{"formula": "PbZnSeTe", "sg": "R3m", "case": "sheet, 1 layer", "xc": "PET-MAD-S 1.6+D3(BJ) (machine-learned potential)", "formation energy [eV per atom]": -0.34}